First-principles data

[harmonic transition-state theory on optB88-vdW//rev-vdW-DF2] decomposition of surface-bound CH3OH to surface-bound CH2OH and H on Ru(0001) with 5.9 coadsorbed CO per nm², supercell area of 1.02 nm² (remark: the same calculation in rev-vdW-DF2 missed its lab check on clean surfaces' barriers): log10 of the forward rate constant in s⁻¹ (200 °C) = 4.0, log10 of the forward rate constant in s⁻¹ (300 °C) = 5.4, log10 of the forward rate constant in s⁻¹ (400 °C) = 6.4, log10 of the backward rate constant in s⁻¹ (300 °C, per site at unit coverages) = 6.2
[harmonic transition-state theory on r²SCAN+rVV10//rev-vdW-DF2] Si2H6(ad) → 2 SiH3(ad) on Si-terminated TaSi2(10-12), precovered with 11.8 Si per nm², supercell area of 1.53 nm² (remark: the same calculation in rev-vdW-DF2 missed its lab check on clean surfaces' barriers): log10 of the forward rate constant in s⁻¹ (200 °C) = 1.5, log10 of the forward rate constant in s⁻¹ (300 °C) = 3.3, log10 of the forward rate constant in s⁻¹ (400 °C) = 4.5, log10 of the backward rate constant in s⁻¹ (300 °C, per site at unit coverages) = -11.4, log10 of the reaction probability per collision from the gas (300 °C) = -8.4
[harmonic transition-state theory on r²SCAN+rVV10//rev-vdW-DF2] surface reaction Rh(CH2CHCH2)(CO)2_ads → Rh(CH2CHCH2)(CO)_ads + CO_ads on Rh(211) with a H precoverage of 11.2 × 10¹⁴ atoms/cm², supercell area of 1.07 nm² (remark: the same calculation in rev-vdW-DF2 missed its lab check on clean surfaces' barriers; the slab's lower magnetic state isn't used; may be too fast, as any rise to the separated fragments isn't counted): log10 of the forward rate constant in s⁻¹ (200 °C) = 10.8, log10 of the forward rate constant in s⁻¹ (300 °C) = 11.1, log10 of the forward rate constant in s⁻¹ (400 °C) = 11.4, log10 of the reaction probability per collision from the gas (300 °C, if the layer doesn't block it) = 0.0
[harmonic transition-state theory on RPBE//rev-vdW-DF2] the reaction Cu(acac)* + H* → Cu* + Hacac* on Al/Cu-terminated θ-CuAl2(101), Hacac: acetylacetone (enol), acac: acetylacetonate (remark: the surface itself rearranges; a lower path, on which other bonds change too, may exist; an earlier saddle may be higher): log10 of the forward rate constant in s⁻¹ (200 °C, per site at unit coverages) = -1.9, log10 of the forward rate constant in s⁻¹ (300 °C, per site at unit coverages) = 0.7, log10 of the forward rate constant in s⁻¹ (400 °C, per site at unit coverages) = 2.5, log10 of the backward rate constant in s⁻¹ (300 °C, per site at unit coverages) = 12.0
[harmonic transition-state theory on rev-vdW-DF2] the reaction CH3CH* → CH3* + CH* on Ir(100) (remark: this method missed its lab check on barriers): log10 of the forward rate constant in s⁻¹ (200 °C) = 1.0, log10 of the forward rate constant in s⁻¹ (300 °C) = 3.1, log10 of the forward rate constant in s⁻¹ (400 °C) = 4.6, log10 of the backward rate constant in s⁻¹ (300 °C, per site at unit coverages) = -2.2
[harmonic transition-state theory on r²SCAN+rVV10//rev-vdW-DF2] elementary step H2* + Cl* → HCl* + H* on HfN(100) with mixed Hf/N termination (remark: the same calculation in rev-vdW-DF2 missed its lab check on barriers; freeing the products takes more than this barrier; the path's real top is probably higher; probably too high; only an estimate, as no saddle converged; a reactant or product has no intact minimum): log10 of the forward rate constant in s⁻¹ (200 °C, per site at unit coverages) = -7.8, log10 of the forward rate constant in s⁻¹ (300 °C, per site at unit coverages) = -4.3, log10 of the forward rate constant in s⁻¹ (400 °C, per site at unit coverages) = -1.8
[harmonic transition-state theory on optB88-vdW//rev-vdW-DF2] surface reaction cyclo[CCCHCHCH](a) → CCHCHCHC(a) on the Pt(111) facet (remark: the same calculation in rev-vdW-DF2 missed its lab check on barriers): log10 of the forward rate constant in s⁻¹ (200 °C) = 8.6, log10 of the forward rate constant in s⁻¹ (300 °C) = 9.4, log10 of the forward rate constant in s⁻¹ (400 °C) = 10.0, log10 of the backward rate constant in s⁻¹ (300 °C) = -2.3
[harmonic transition-state theory on r²SCAN+rVV10//rev-vdW-DF2] the reaction AlH(CH3)2* → AlH(CH3)* + CH3* on Al-terminated RuAl(100) precovered with 5.6 Cl per nm², 1.07 nm² cell (remark: the same calculation in rev-vdW-DF2 missed its lab check on clean surfaces' barriers; the barrier may be too high, as the path starts above the reactants' lowest state; the search may have missed a lower arrangement of the layer; no saddle was found on the path): log10 of the forward rate constant in s⁻¹ (200 °C) = 3.7, log10 of the forward rate constant in s⁻¹ (300 °C) = 5.6, log10 of the forward rate constant in s⁻¹ (400 °C) = 6.9, log10 of the backward rate constant in s⁻¹ (300 °C, per site at unit coverages) = 6.6, log10 of the reaction probability per collision from the gas (300 °C, if the layer doesn't block it) = 0.0
[harmonic transition-state theory on RPBE//rev-vdW-DF2] the reaction AlCl2F* → AlCl2* + F* on Al-terminated D023-ZrAl3(110): log10 of the forward rate constant in s⁻¹ (200 °C) = 8.7, log10 of the forward rate constant in s⁻¹ (300 °C) = 9.5, log10 of the forward rate constant in s⁻¹ (400 °C) = 10.1, log10 of the backward rate constant in s⁻¹ (300 °C, per site at unit coverages) = 10.7, log10 of the reaction probability per collision from the gas (300 °C) = 0.0
[harmonic transition-state theory on optB88-vdW//rev-vdW-DF2] ring ligand loss from adsorbed Mo(cyclo[CCHCHCHCHCH])(C6H6) to give Mo(C6H6)* and cyclo[CCHCHCHCHCH]* on the Si termination of Mo5Si3(110) (remark: the same calculation in rev-vdW-DF2 missed its lab check on barriers): log10 of the forward rate constant in s⁻¹ (200 °C) = 4.9, log10 of the forward rate constant in s⁻¹ (300 °C) = 6.3, log10 of the forward rate constant in s⁻¹ (400 °C) = 7.2, log10 of the backward rate constant in s⁻¹ (300 °C, per site at unit coverages) = 0.9
[harmonic transition-state theory on RPBE//rev-vdW-DF2] Mo(C6H6)2* → Mo(cyclo[CCHCHCHCHCH])(C6H6)* + H* on C6H6-precovered Mo(321) (1.2 C6H6/nm²), supercell area of 1.67 nm² (remark: an adsorbate's ring lies on the surface, and has nearly left its metal; DFT didn't follow the whole path; may be too fast, as any rise to the separated fragments isn't counted): log10 of the forward rate constant in s⁻¹ (200 °C) = 7.0, log10 of the forward rate constant in s⁻¹ (300 °C) = 8.0, log10 of the forward rate constant in s⁻¹ (400 °C) = 8.7
[harmonic transition-state theory on RPBE//rev-vdW-DF2] H transfer to the surface (Si2H6* → SiH3SiH2* + H*) on the Si-terminated NbSi2(10-12) slab with a preadsorbed I layer of 5.2 atoms nm⁻², supercell area of 1.53 nm² (remark: the surface itself rearranges; an adsorbed state may be short-lived; the layer rearranges into a higher form than its reference, and a lower one may exist; no saddle, as the path falls straight to the products; the reactant is unbound in this method, so this means little): log10 of the forward rate constant in s⁻¹ (200 °C) = 10.7, log10 of the forward rate constant in s⁻¹ (300 °C) = 10.6, log10 of the forward rate constant in s⁻¹ (400 °C) = 10.6
[harmonic transition-state theory on r²SCAN+rVV10//rev-vdW-DF2] reaction Hf(MeCp)2* → Hf(MeCp)* + (MeCp)* on Si-terminated HfSi(210) (axes b < c < a) (remark: the same calculation in rev-vdW-DF2 missed its lab check on barriers): log10 of the forward rate constant in s⁻¹ (200 °C) = 4.1, log10 of the forward rate constant in s⁻¹ (300 °C) = 5.7, log10 of the forward rate constant in s⁻¹ (400 °C) = 6.8, log10 of the backward rate constant in s⁻¹ (300 °C, per site at unit coverages) = 4.5
[harmonic transition-state theory on optB88-vdW//rev-vdW-DF2] the reaction AlClI3* → AlI3* + Cl* on Al/Cu-terminated η2-CuAl(001) (axes b < c < a) (remark: the same calculation in rev-vdW-DF2 missed its lab check on barriers): log10 of the forward rate constant in s⁻¹ (200 °C) = 12.3, log10 of the forward rate constant in s⁻¹ (300 °C) = 12.4, log10 of the forward rate constant in s⁻¹ (400 °C) = 12.4, log10 of the backward rate constant in s⁻¹ (300 °C, per site at unit coverages) = 11.5
[harmonic transition-state theory on RPBE//rev-vdW-DF2] reaction Ti(CH3)2Cp2* → Ti(cyclo[CCHCHCHCH])(CH3)2(Cp)* + H* on Si-terminated C54-TiSi2(111) precovered with 8.8 Cl per nm², supercell area of 1.82 nm² (remark: the surface itself rearranges; the layer rearranges into a lower form than its reference; the barrier may be far too high, as the path may not begin at the reactant's lowest pose; counts from the reactant's rearranged layer; the top may be too high, as its layer is in a higher form than the reactant's; may include a further rebuilding of the surface; may be too fast, as any rise to the separated fragments isn't counted; the reactant is unbound in this method, so this means little): log10 of the forward rate constant in s⁻¹ (200 °C) = -19.5, log10 of the forward rate constant in s⁻¹ (300 °C) = -13.7, log10 of the forward rate constant in s⁻¹ (400 °C) = -9.7
[harmonic transition-state theory on RPBE//rev-vdW-DF2] reaction Si2H6* → 2 SiH3* on Si-terminated tetragonal MoSi2(112) precovered with 2.4 (CH3)3CN per nm², supercell area of 1.65 nm² (remark: the reactant is unbound in this method, so this means little): log10 of the forward rate constant in s⁻¹ (200 °C) = -12.6, log10 of the forward rate constant in s⁻¹ (300 °C) = -8.6, log10 of the forward rate constant in s⁻¹ (400 °C) = -5.7
[harmonic transition-state theory on RPBE//rev-vdW-DF2] carbon-depositing step CCC* → C2* + C* on mixed cobalt/silicon-terminated CoSi2(110): log10 of the forward rate constant in s⁻¹ (200 °C) = -6.8, log10 of the forward rate constant in s⁻¹ (300 °C) = -3.4, log10 of the forward rate constant in s⁻¹ (400 °C) = -0.9, log10 of the backward rate constant in s⁻¹ (300 °C, per site at unit coverages) = 0.7
[harmonic transition-state theory on rev-vdW-DF2] decomposition of WO2Cl2* to WO2Cl* + Cl* over silicon-terminated tetragonal WSi2(112) with preadsorbed hydrogen (7.2 atoms/nm²), supercell area of 1.24 nm² (remark: this method missed its lab check on clean surfaces' barriers; the layer rearranges into a higher form than its reference, and a lower one may exist; the saddle has no imaginary mode on a rigid slab; may be too fast, as any rise to the separated fragments isn't counted): log10 of the forward rate constant in s⁻¹ (200 °C) = 4.9, log10 of the forward rate constant in s⁻¹ (300 °C) = 6.3, log10 of the forward rate constant in s⁻¹ (400 °C) = 7.3
[harmonic transition-state theory on r²SCAN+rVV10//rev-vdW-DF2] reaction between adsorbed Ir(CH2CHCH2)(CO)3 and one hydrogen adatom yielding surface-bound Ir(CO)3 and CH3CHCH2 on the Si-terminated (011) face of IrSi (axes chosen so that b < a < c) (remark: the same calculation in rev-vdW-DF2 missed its lab check on barriers; a lower path, on which other bonds change too, may exist; a much lower path may exist): log10 of the forward rate constant in s⁻¹ (200 °C, per site at unit coverages) = -1.8, log10 of the forward rate constant in s⁻¹ (300 °C, per site at unit coverages) = 1.2, log10 of the forward rate constant in s⁻¹ (400 °C, per site at unit coverages) = 3.3, log10 of the backward rate constant in s⁻¹ (300 °C, per site at unit coverages) = -5.8
[harmonic transition-state theory on rev-vdW-DF2] surface decomposition of HCO* to CH* + O* on the Al termination of NiAl(100) (remark: this method missed its lab check on barriers): log10 of the forward rate constant in s⁻¹ (200 °C) = 8.9, log10 of the forward rate constant in s⁻¹ (300 °C) = 9.7, log10 of the forward rate constant in s⁻¹ (400 °C) = 10.2, log10 of the backward rate constant in s⁻¹ (300 °C, per site at unit coverages) = 0.0